First-principles data

Mg3Pt12Au (P4/mmm), Zn substituting for Mg (site 1 of 2), 1 in 6 / BEEF-vdW / density of states within about 0.4 eV of the Fermi level 0.861 states/eV per atom
alpha-Sr2VO4 (I4/mmm), Cd substituting for Sr, 1 in 10 / r2SCAN-L / density of states within about 0.4 eV of the Fermi level 0.274 states/eV per atom / spin polarisation near the Fermi level 86.31 % / net spin moment of the cell 4.716 μB / largest spin moment on one atom 0.938 μB
monoclinic Zn7Co5Ca (C2, no. 5), neutral vacancy on the Zn sublattice (VZn) (next to 1 Ca, 6 Co and 7 Zn), periodic cell with 26 atoms / GGA-PBEsol / density of states within about 0.4 eV of the Fermi level 0.752 states/eV per atom / spin polarisation near the Fermi level -44.30 % / net spin moment of the cell 10.87 μB / largest spin moment on one atom 1.443 μB
Sc2Pt5Ge (Pbam) / r2SCAN-L / density of states within about 0.4 eV of the Fermi level 0.578 states/eV per atom
orthorhombic Al9Ru2Y3 (Immm, no. 71), neutral vacancy on the Al sublattice (VAl) (8-fold site), periodic cell with 28 atoms / BLYP (remark: doubtful: the average over energy may be far from the value at the Fermi level itself, and can even change the other way) / density of states within about 0.4 eV of the Fermi level 0.533 states/eV per atom
hexagonal Cu4Ti3Ge2 (P-62m, no. 189) / GGA-PBEsol / elastic constant C33 221.3 GPa / elastic constant C44 101.9 GPa / Poisson's ratio (Hill average) 0.281 / longitudinal speed of sound in a polycrystal 5.995 km/s / transverse speed of sound in a polycrystal 3.306 km/s / elastic Debye temperature 457.8 K
monoclinic Ga2Ge2O7 (P21/c, no. 14), substitutional Bi impurity at the Ge site (BiGe), 1 in every 8 substituted / HSE / calculated widest gap near the Fermi level 1.623 eV / calculated gap between filled and empty levels 1.477 eV / net spin moment of the cell 1 μB / largest spin moment on one atom 0.264 μB
hexagonal Ni3Mo(10-10) slab (P63/mmc, no. 194), d_slab = 4.3 Å / BEEF-vdW / work function 4.96 eV
tetragonal Zn3Au4Ni (P4/mmm, no. 123), neutral vacancy on the Au sublattice (VAu) (next to 6 Au, 4 Ni and 4 Zn), periodic cell with 32 atoms / GGA-PBEsol / density of states within about 0.4 eV of the Fermi level 0.464 states/eV per atom
tetragonal ordered LaCr2Si1.5Ge0.5C (I4mm, no. 107) / r²SCAN / net moment 0.43 μB per atom
orthorhombic BiCa2AsO6 (Cmc21, no. 36) / OFR2 / energy of formation -2.16 eV per atom
monoclinic TaFeTe3 (P21/m, no. 11), nanosheet, 1 ML / PBEsol+DMFT / largest lasting moment of a d shell in the paramagnet 1.872 μB / largest instantaneous moment of a d shell 2.338 μB
rhombohedral VTi3Hf3N7 (R3m, no. 160) / r²SCAN / lattice constant a 3.084 Å / lattice constant c 52.51 Å
Ag2RuSc3, film with its surfaces parallel to the (110) planes, thickness t ≈ 9 Å (ordered-cell indices), Cd substitution at the outermost Ag sites / r²SCAN / work function 4.02 eV
monoclinic ordered KScTe0.5Se0.5S (Cm, no. 8) / GGA-PBEsol (remark: doubtful) / mean electron mass 0.67 electron masses
Sr3In11 (C2/m), Tl substituting for In (10-fold site), 1 in 22 / HSE / substitution energy 0.14 eV